First-principles data

At the Stillinger-Weber (force field) level, HgCd₅S₄Te₂ in P1, no. 1 shows a shear modulus (Hill average) of 29.12 GPa, a Young's modulus (Hill average) of 74.13 GPa, a Poisson's ratio (Hill average) of 0.273, a longitudinal speed of sound in a polycrystal of 4.028 km/s, a transverse speed of sound in a polycrystal of 2.251 km/s and an elastic Debye temperature of 246.9 K.

According to MACE-MPA-0 (machine-learned potential), AuYO₂ in R3̄m, no. 166 has a shear modulus (Hill average) of 33.92 GPa, a Young's modulus (Hill average) of 92.85 GPa, an elastic constant C11 of 175.5 GPa, an elastic constant C12 of 79.05 GPa, an elastic constant C13 of 83.17 GPa and an elastic constant C33 of 226.4 GPa.